DFT results

TiN(110) (rock salt structure) covered by Cu₃Au(111); r2SCAN+rVV10; work of separation 2.65 J/m²; work of adhesion (at most twice the metal's surface energy) 2.65 J/m²; contact angle 51.0 degrees; spacing 2.14 Å
YB₆(111) [Pm-3m] on ZnO(11-20) [P6₃mc]; r2SCAN+rVV10 (remark: this method failed a lab check: work of separation); work of separation 1.56 J/m²
Au(110) [Fm-3m] on MoO₃(100) [Pnma]; r2SCAN+rVV10 (remark: this method failed a lab check: work of separation); work of separation 0.525 J/m²
BeTe(110) [F-43m] on BaPdS₂(010) [Cmcm]; r2SCAN+rVV10; work of separation 0.436 J/m²; shortest distance across 2.17 Å; interface dipole 2.33 eV